| Formula | Case | Method | Result |
|---|---|---|---|
| gaseous In(OEt)⁺ | doublet, cation of: ethoxoindium | ωB97X-D3(BJ) | In-O distance 2.469 Å |
| TS3 for In–O cleavage by H$_{3}$PO$_{4}$ in the In$_{2}$O$_{3}$ cluster model In(OH)$_{2}$(H$_{2}$O)-OIn(OH)$_{2}$(H$_{2}$O) in aqueous solution | 3 further explicit waters, etchant at 1 mol/L, a path on which the metal first binds the new group; at this point: In-O forms | B3LYP-D4/C-PCM | In-O distance (bond to the leaving group) 2.188 Å; magnitude of the imaginary frequency 66 cm-1; In-O distance (forming bond) 2.693 Å; angle between the forming bond and the bond to the leaving group 88 degrees |
| first intermediate in the aqueous cleavage of the In-O bond of [In(OH)3-OSi(OH)3]⁻ (a cluster model of a silicate of In) by HF | 3 further explicit waters, etchant at 1 mol/L, a path on which the metal first binds the new group; at this point: with the bond whole and a new group other than water on the metal | B3LYP-D4/C-PCM | In-O distance (bond to the leaving group) 2.114 Å; In-F distance (new bond) 2.142 Å; angle between the new bond and the bond to the leaving group 91 degrees |
| second intermediate (Int2) for H$_{2}$PO$_{4}$⁻ attack on In(OH)$_{2}$(H$_{2}$O)-OIn(OH)$_{2}$(H$_{2}$O) (a cluster representing In$_{2}$O$_{3}$) leading to In–O bond rupture in water | 3 further explicit waters, etchant at 1 mol/L, a path on which the metal first binds the new group; at this point: with the bond whole and a new group other than water on the metal | B3LYP-D4/C-PCM | In-O distance (bond to the leaving group) 2.200 Å |
| third intermediate in the aqueous cleavage of the In-O bond of In(OH)2(H2O)-OZn(OH)(H2O)2 (a cluster model of an oxide of In, Ga, Zn or Sn, such as IGZO or ITO) by H2O2 (keeping its O-O bond) | 3 further explicit waters, etchant at 1 mol/L, a path on which the metal first binds the new group; at this point: with the bond whole and a new group other than water on the metal | B3LYP-D4/C-PCM | In-O distance (bond to the leaving group) 2.438 Å |
| gaseous In(OiPr)⁺ | doublet, cation of: isopropoxoindium | ωB97X-D3(BJ) | In-O distance 2.424 Å |
| gaseous In(acac)3 | acac: acetylacetonato | PBE0-D3(BJ) | In-O distance (centre to ligand) 2.139 Å; intrinsic atomic orbital charge on the central In 1.37 e; Bader charge on the central In 2.09 e |
| second intermediate in the aqueous cleavage of the In-O bond of [In(OH)3-OSi(OH)3]⁻ (a cluster model of a silicate of In) by HF | 3 further explicit waters, etchant at 1 mol/L, a path on which the metal first binds the new group; at this point: with the bond whole and a new group other than water on the metal | B3LYP-D4/C-PCM | In-O distance (bond to the leaving group) 2.373 Å; In-F distance (new bond) 2.095 Å; angle between the new bond and the bond to the leaving group 179 degrees |